First-principles data

| Crystal | System | Functional | Wiberg bond order from In to the ligand's phenolic O | Minimum indium–water Wiberg bond index | In–H₂O Wiberg bond order (highest value) |
|---|---|---|---|---|---|
| [In(C6H5O2)(H2O)5]²⁺ in aqueous solution | octahedral, singlet, ligand bound by 1 phenolic O, protonated at phenolic O; ligand, in any protonation state: catecholate | ωB97M-V/SMD//B3LYP-D4 with no outer waters | 0.50 | 0.30 | 0.31 |